First-principles data

The Zr(Al)–C(N) center in wurtzite AlN (charge +1, spin 1/2, about C3v symmetry, nucleus: N with 4 Al at 1.90 to 1.96 Å, 5.08 Å from the atom with the most spin) was studied in r2SCAN on HSE06 geometries (remark: in a test radical the isotropic part was over 25% off the all-electron value), where its isotropic hyperfine parameter A_iso of ¹⁴N equals 1.28 MHz and its ¹⁴N anisotropic hyperfine constant b (A∥ = a + 2b) equals 0.70 MHz.
Within PBEsol on HSE06 geometries, the Fe(Ga)–Be(Ga) center in alpha-GaN (charge 0, spin 3, about C1 symmetry, nucleus: N with 3 Ga at 1.94 Å, 3.83 Å from the atom with the most spin) (remark: a state with opposed spins is lower; not HSE06's ground state; not a gapped ground state in this method) is found to have an isotropic hyperfine parameter A_iso of ¹⁴N of 3.07 MHz, a ¹⁴N anisotropic hyperfine constant b (A∥ = a + 2b) of 4.33 MHz, a ¹⁴N quadrupole coupling constant e²qQ/h of 2.56 MHz and a Voronoi spin population of the atom of 0.570 electrons.